{"formula": "NbS8W3", "sg": "No. 187", "case": "at 1 GPa", "xc": "GFN1-xTB (tight binding)", "density of states within about 0.4 eV of the Fermi level [states/eV per atom]": 0.257}